According to LAK, CdHgZnSe3 [Imm2] has a hole conductivity effective mass (directional harmonic mean) of 0.213 m_e.
According to SevenNet-0 (machine-learned potential), NbLiS2 [#156] has a heat of formation of -1.15 eV per atom.